At the rev-vdW-DF2//r2SCAN+rVV10 level, the reaction Si-H* + HfI4 → Si-HfI3* + HI (ligand exchange on a hydrogen-ended surface) on silicon (100)-(2×1) surface, dimer dangling bonds each saturated by one H (1.18 nm² surface cell) (remark: not checked against measurements) shows a precursor-state adsorption energy before reaction (negative = bound) of -0.47 eV, a reaction energy from separated reactants to separated products of 1.17 eV, a reaction energy ΔE, separated reactants → adsorbed products (before desorption) of 0.88 eV and an energy of desorption of the gaseous product of 0.30 eV.